When Ba_Cs in Zn4CsP3 (space group P4/mmm, no. 123) (1 in 4) is calculated with vdW-DF3-opt1, the theoretical highest occupied to lowest unoccupied eigenvalue gap is 0.000 eV. When NiWSi (001) (space group Pnma, no. 62) (10.4 Å film) is calculated with r2SCAN+rVV10, the vacuum work function is 4.66 eV. We ran PBEsol on neutral Hf_i in FeHfScMg (space group P4mm, no. 99) (32-atom cell) (remark: doubtful: a label or description may not fit the structure that was computed) and found that its density of states within about 0.4 eV of the Fermi energy is 0.840 states/eV per atom. When Sc_W in epsilon-W2C (1 in 18) is calculated with PBEsol, the energy of substitution is -1.49 eV. When Cu4RuY5 (110) (space group P4/mmm, no. 123) (9.6 Å film) is calculated with SOGGA, the vacuum work function is 3.35 eV. When Cu7Co (space group P21/m, no. 11) is calculated with MACE-MPA-0 (machine-learned potential), the heat of formation is 0.07 eV per atom. We ran PBEsol+DMFT on ordered CuTa1.5Nb0.5Sb3 (space group Fmm2, no. 42) and found that its theoretical band gap is 0.00 eV. When neutral V_Pd (12-fold site) in SnPd5Y (space group P4/mmm, no. 123) (28-atom cell) is calculated with HSE06, the density of states within about 0.4 eV of the Fermi energy is 0.171 states/eV per atom. When neutral Cd_Te (next to 4 Zn) in ordered Cd0.25Zn0.75Te (space group P-4m2, no. 115) (32-atom cell, from the pure elements) is calculated with MACE-MPA-0 (machine-learned potential), the formation enthalpy is 2.53 eV. When InNbTi2 (110) (space group Fm-3m, no. 225) (6.9 Å film) is calculated with HSE06, the vacuum work function is 4.37 eV. When Ga7N4P3 (space group R3m, no. 160) is calculated with PET-OMAD-S (machine-learned potential), the elastic constant C44 is 51.40 GPa, the Poisson's ratio ν_H in the Hill approximation is 0.288 and the empirically estimated Vickers hardness is 8.616 GPa. When Ca_Mg in Ag7MgBa2 (space group P-4m2, no. 115) (1 in 4) is calculated with optPBE-vdW (remark: doubtful: it includes the strain energy of another functional's geometry), the energy of substitution is -0.30 eV. We ran PBEsol+U+SOC on the (110) surface of Gd2AgZn (space group P4/mmm) (5.1 Å film) and found that its net magnetization is 3.94 Bohr magnetons per atom. When Pb_Sn in Nb2ZrSnS8 (space group P3m1, no. 156) (1 in 4) is calculated with rev-vdW-DF2, the density of states within about 0.4 eV of the Fermi energy is 0.367 states/eV per atom. We ran LDA on IrKSe2 (space group R-3m, no. 166) and found that its directionally averaged hole effective mass (harmonic mean) is 0.818 m_e. We ran PBEsol on VCu3SSe3 (space group R3m, no. 160) and found that its cell volume per atom is 20.3 Å^3/atom.